Formula & Symmetry & Case & Method & Remark & Result & experiment \\
\hline
Bi$_4$Au$_3$La$_3$ & I$\bar{4}$3d & temperature: 300, bands: hse06, carriers: holes, doping: 19 & phonons at Γ and the response to a field (r2SCAN+rVV10) & - & static dielectric constant ε$_s$ (AMSET input) 33.8; ħω_po 12 meV & - \\
Ba$_4$Bi$_2$Cd$_2$O$_{12}$ & Pm & - & r2SCAN+rVV10 & - & V/N 15.9 Å³ per atom & - \\
GaNaSe$_2$ & I$\bar{4}$2d & - & r2SCANh & - & theoretical E$_g$ (direct) 2.97 eV; ρ 3.95 g/cc; energy relative to the most stable decomposition products -12 meV atom⁻¹ & - \\
SrPbCu4O4 & P21/c & temperature: 300 & r2SCAN+U & - & largest eigenvalue of κ$_{lat}$ (r2SCAN+U, phonon BTE, T = 300 K) 1.38 W/mK; directionally averaged isotopically pure lattice thermal conductivity κ$_{lat}$ at 300 K from the Boltzmann transport equation with r²SCAN+U 1.16 W/mK; 4-phonon to total scattering rate ratio τ$_{4ph}$⁻¹/τ$_{tot}$⁻¹ for heat-carrying modes (phonon BTE, r2SCAN+U, 300 K) 14.0 %; mean free path at which the normalized cumulative κ$_{ph}$ reaches 0.5 at 300 K in r²SCAN+U BTE calculations 15.3 nm; BTE-calculated LTC along the a axis at 300 K using r2SCAN+U 1.13 W/mK; b-axis κ$_L$ at 300 K from the phonon BTE with r2SCAN+U 0.96 W/mK & - \\
Ag2Ti2O2(AsO4)(PO4) & Pna21 & - & HSE06 & - & theoretical band gap E$_g$ 4.02 eV & - \\
Hf$_2$CaN$_3$ & Pnma & - & r2SCAN & - & lowest plasma energy E$_p$ over electric-field directions 4.04 eV; intermediate-to-maximum principal plasma frequency ratio 0.75; planar-surface α$_s$ 49 %; luminous transmittance in daylight (200 nm film) 7 %; plasmonic quality factor −ε$_1$/ε$_2$ at 555 nm 0.00; optical reflectance for 555 nm light 10 % & - \\
rhombohedral BiBa$_2$SbO$_6$ & - & - & r2SCAN & - & ρ 7.41 g/cc; energy relative to the most stable decomposition products -42 meV atom⁻¹; cohesive energy E$_c$ 4.83 eV atom⁻¹ & - \\
Rh$_5$Ga$_3$O$_{12}$ & P1 & - & r2SCAN & - & V/N 9.9 Å³ per atom & - \\
NbCr$_2$Y$_4$SbO$_{14}$ & C2 & - & r2SCAN+U & the magnetic order is undecided & maximum local magnetic moment 2.43 μB; saturation magnetization 0.26 T; energy of the lowest non-ferromagnetic order relative to the ferromagnetic state -1 meV per magnetic atom & - \\
CuCsGeSe$_3$ & P4cc & temperature: 100 & r2SCAN & - & four-phonon contribution to the total scattering rate of heat-carrying phonons at 100 K (BTE, r2SCAN) 7.7 %; κ-weighted median phonon MFP (r2SCAN, BTE, 100 K) 11.9 nm & - \\
GaAsO$_4$ & Cmmm & - & r2SCAN & - & magnetic moment per atom 0.00 μ_B/atom & - \\
CrVO2ClF & I4/m & - & r2SCAN+U & - & theoretical E$_g$ (direct) 1.09 eV & - \\
Hf$_2$Tb$_2$O$_7$ pyrochlore & - & (331) slab, another cut of the same face & r2SCAN & - & E$_{surf}$ 1.41 J m-2 & - \\
AlMgB$_4$ & Immm & - & r2SCAN & - & ρ 2.96 g/cc; energy relative to the most stable decomposition products 29 meV atom⁻¹; cohesive energy E$_c$ 5.16 eV atom⁻¹; DOS(E$_F$) 0.12 per eV per atom & - \\
Sn$_3$Zn$_2$O$_8$ & C2/m & - & r2SCAN, Reuss's bound at 300 K & - & bulk modulus (Reuss bound) at 300 K calculated with r²SCAN 123.2 GPa & - \\
α-GaN & - & - & TASK & - & theoretical band gap E$_g$ 2.99 eV & band gap 3.39 eV (300 K) \\
NbAlO$_3$ & C2/m & - & HSE06 & - & theoretical band gap E$_g$ 1.21 eV & - \\
Ti2Ta2WN6 & C2/m & - & PBEsol & - & V/N 10.3 Å³ per atom & - \\
BiRbO$_3$ & Pm$\bar{3}$m & start: PBEsol & G0W0 from PBEsol & - & quasiparticle renormalization factor Z at E$_F$ from G₀W₀ on top of PBEsol 0.5; Fermi-level band narrowing in one-shot GW starting from PBEsol -10 %; occupied bandwidth from G₀W₀ on top of PBEsol 11.68 eV & - \\
AuKH$_3$ & P4/mbm & - & r2SCAN & - & r2SCAN electronic dielectric constant 6.61 & - \\
Al$_3$IrTa$_2$ & P6$_3$/mmc & - & PBEsol & - & shear modulus of elasticity 114 GPa; elastic modulus 287 GPa & - \\
Zn$_4$Te$_3$Se & P$\bar{4}$3m & - & r2SCAN+rVV10 & - & theoretical band gap E$_g$ 1.56 eV & - \\
ZrLa$_2$S$_5$ & Pnma & (001) slab & r2SCAN+rVV10 & - & E$_{surf}$ 0.74 J m-2 & - \\
NiGe$_5$As$_4$ & I$\bar{4}$ & temperature: 300 & Boltzmann equation in PET-MAD, on a structure that the potential relaxed and DFT didn't & without scattering by electrons; metallic, and in good metals electrons carry most of the heat; the lattice part leaves out scattering by electrons, so may be too high & average κ$_L$ at 300 K (MLIP, BTE) 12.89 W/mK; κ$_L$ along the highest-κ$_L$ direction (BTE, MLIP, 300 K) 13.47 W/mK; smallest eigenvalue of κ$_{lat}$ (ML potential, phonon BTE, T = 300 K) 12.60 W/mK; lattice thermal conductivity anisotropy ratio κ$_{max}$/κ$_{min}$ at 300 K (BTE, machine-learned potential) 1.07; average lattice thermal conductivity without isotope scattering at 300 K from the Boltzmann transport equation with a machine-learned interatomic potential 13.22 W/mK; BTE-calculated a-axis lattice thermal conductivity κ$_L$ at T = 300 K using a machine learning potential (MLP) 12.60 W/mK & - \\
Zn$_2$SiO$_4$ phase II & - & - & r2SCAN, for one domain at 0 K & - & absolute c-axis piezoelectric strain coefficient d$_{33}$ 0.0 pC/N & - \\
TaZr$_5$N$_5$H$_2$ & R3m & - & r2SCAN & - & enthalpy of formation -1.50 eV atom⁻¹ & - \\
Mo$_3$W$_9$Gd$_8$O$_{48}$ & R3 & - & HSE06 & - & theoretical E$_g$ (direct) 5.89 eV; ρ 4.18 g/cc; energy relative to the most stable decomposition products -21 meV atom⁻¹ & - \\
SrLa3Te4 & Pm-3m & - & r2SCAN+rVV10 & - & ρ 6.15 g/cc; energy relative to the most stable decomposition products 22 meV atom⁻¹; cohesive energy E$_c$ 4.95 eV atom⁻¹; DOS(E$_F$) 0.53 per eV per atom & - \\
Be2SnAs6 & C2/m & temperature: 300 & Boltzmann equation in PET-MAD, on a structure that the potential relaxed and DFT didn't & - & κ$_C$/(κ$_P$ + κ$_C$) at 300 K (phonon BTE, ML potential) 0.43 %; relative contribution of four-phonon processes to the scattering of heat-carrying modes at 300 K, from the Boltzmann transport equation with a machine-learned potential 8.3 %; phonon MFP at 50% of cumulative κ$_L$ at 300 K from the Boltzmann transport equation with an MLIP 102.4 nm; BTE-calculated a-axis lattice thermal conductivity κ$_L$ at T = 300 K using a machine learning potential (MLP) 8.33 W/mK; MLIP-based phonon thermal conductivity in the b direction at 300 K from Boltzmann transport theory 34.27 W/mK; κ$_L$ along c at 300 K (MLIP-BTE) 12.31 W/mK & - \\
In$_2$Ni$_3$Se & P$\bar{6}$m2 & - & r2SCAN+rVV10 & the magnetic order is undecided & magnetic moment per atom 0.03 μ_B/atom & - \\
GaBaON & Cmce & - & r2SCAN & - & theoretical E$_g$ (direct) 1.85 eV & - \\
InLaSb$_2$ & Pnma & (111) slab & r2SCAN & - & E$_{surf}$ 0.63 J m-2 & - \\